Simulation summary

Compound	Case	Functional	Remark	ν<sub>harm</sub> [1/cm]	Harmonic vibrational frequency with silicon-30 substituted for the defect's silicon-28 atom [1/cm]	ν̃_harm (¹⁴N → ¹⁵N at an N 1.79 Å from the defect Si) [1/cm]
GaN (gallium nitride)	silicon atom occupying a gallium lattice site, charge +1, C3v symmetry, local vibrational mode: the 5th highest of 5, in a phonon gap	r²SCAN	its lab check passed, but had no case like this	393	388	391